First-principles data

Formula & Symmetry & Case & Theory & Remark & Result \\
\hline
NH2/NH-terminated a-Si3N4, reconstructed, then dosed with HCl at 3.4 nm⁻² & - & recoil ejection of Cl from the surface, kick along the outward normal to the Cl atom, which has no covalent bonds to the surface and lies 1.36 Å below the highest atom, 1.16 nm² cell at 0 K & PBEsol on r2SCAN geometries & not checked against measurements; it's an ion on the surface but leaves neutral, so this includes moving an electron; a learned potential made the glass & frozen-atom removal energy (to take neutral Cl far away with every atom frozen) 5.34 eV \\
wurtzite GaN & P63mc & B on Ga's site next to Mn on Ga's site, charge +2, spin 1, about Cs symmetry & r2SCAN on HSE06 geometries & - & net spin on all the B atoms 0.00 electrons; net spin on all the Ga atoms 0.10 electrons; net spin on all the Mn atoms 1.93 electrons; net spin on all the N atoms -0.03 electrons \\
bilayer of GaSe-type Ga2SSe (S-Ga-Ga-Se from the bottom) in AbbA BccB stacking & - & sites lettered from the bottom, anions in capitals & optB86b-vdW & not checked against measurements & valence band maximum relative to the vacuum above -5.617 eV; conduction band minimum relative to the vacuum above -3.946 eV \\
m-phase HfO2(001) contacted on both sides by Ti3AlC(001) & - & added Al atom (bonded to 1 O at 1.82 Å, 1 C at 2.07 Å and 2 Al at 2.74 to 2.78 Å; in the electrode's outer plane) at Al on Ti's site (in the electrode's outer plane) in a stack & LAK ΔSCF on r2SCAN geometries & atoms' shifts narrowly missed their lab check; one small model of the interface; the stack's own moments are left out; the frozen core made Al's shifts 12% off in test molecules & core-level Al 2p binding-energy shift (relative to the mean line inside the electrode without the defect) 1.24 eV \\
CCHNH2 on Co/Si-terminated CoSi2(110) & - & - & optB88-vdW//rev-vdW-DF2 & the same calculation in rev-vdW-DF2 missed its lab check & formation energy (against CH4(g), NH3(g) and H2(g)) 2.37 eV \\
amorphous In-Zn-O with In:Zn = 1:5 & - & O atom (of a hydroxyl; neighbours Zn at 1.99 Å (which has 4 O), Zn at 2.04 Å (4 O), Zn at 2.07 Å (5 O); H at 0.999 Å; 1.0 Å from the defect) at interstitial H (charge +1; as a hydroxyl; nearest metals Zn at 2.3 Å, Zn at 2.4 Å, Zn at 2.6 Å, Zn at 2.7 Å and Zn at 2.8 Å), 1 eV broadening, energy scale calibrated to ZnO's measured peak & LAK with a full core hole on r2SCAN geometries & such values missed their lab check; a learned potential made the glass; includes a lasting rearrangement of the glass & onset of the O K-edge absorption (where the cross-section reaches 0.25 Mb) 533.74 eV; centroid of the O K-edge absorption (over 528 to 548 eV) 540.05 eV; peak energy of the O K-edge absorption (1st of 4 peaks) 535.9 eV; peak energy of the O K-edge absorption (2nd of 4 peaks) 539.9 eV; peak energy of the O K-edge absorption (3rd of 4 peaks) 542.9 eV; peak energy of the O K-edge absorption (4th of 4 peaks) 547.0 eV \\
[Zr(C2H4NO2)(C2H5NO2)(OH)(H2O)3]²⁺(aq) & - & pentagonal bipyramidal, singlet, ligand bound by 1 amine N and 2 carboxyl O, protonated at amine N; ligand, in any protonation state: glycinate & B3LYP-D4/C-PCM with no outer waters & - & highest harmonic wavenumber 3858 cm-1 \\
CH3CH2I_ad on the molybdenum (110) facet already bearing Cp ligands at a surface density of 2.3 nm⁻² & - & 1.75 nm² cell & rev-vdW-DF2 & this method missed its lab check on clean surfaces & adsorption energy (negative if bound) -1.31 eV \\
bare AlN(10-10) & - & C atom (in C12H10Co2O6; bonded to O and Co; one of 3 alike) of reacted dicobalt hexacarbonyl tert-butylacetylene (rearranged), coverage 0.59 per nm² & r2SCAN on r2SCAN+rVV10 geometries & other products may be lower; less sure, as electrons probably drifted into a level that the hole pulls down & Bader charge of C (with the core hole, counting its charge) 0.46 e; adsorbate's gain of Bader electrons with the core hole (which overstates the charge transfer) 0.36 \\
bare WC(0001), ending in W & - & ordered monolayer of the thiol C12H26S (R-SH → RS* + ½ H2, R = dodecyl), 3.9 molecules per nm², 2 per cell & r2SCAN+rVV10 on rev-vdW-DF2 geometries & not checked against measurements & reaction energy per molecule (from the uncoated surface and the gas, negative if favourable) -3.67 eV; work function of the uncoated surface 5.15 eV \\
an O vacancy near the interface of SiO2 on GaN(1-100) & - & 5.4 Å into the amorphous SiO2 from interface 1, at a site bonded to 2 Si & HISS & one site in one model; the same calculation in HSE06 missed its lab check & effective correlation energy U (charge +1) -1.50 eV \\
clean (111) surface of Al & - & reaction Et* + H* → C2H6 (ligand's removal by adsorbed hydrogen; following C2H6 → Et* + H*), 1.10 nm² cell & r2SCAN+rVV10 & not checked against measurements & reaction energy (to the separated products) -0.70 eV; reaction energy (to the adsorbed products, before desorption) -0.88 eV; desorption energy of the gaseous product 0.18 eV \\